Crystal & Symmetry & Functional & Result \\
\hline
ZrNbNi2Ge4 & P4mm & r2SCAN + SOC & orbital moments (spins along c, Nb) 0.005 μB \\
Co$_2$ZnSi & Fm$\bar{3}$m, cubic & r2SCAN + SOC & orbital moments (spins along c, Co) 0.020 μB; orbital moments (spins along a, Co) 0.024 μB \\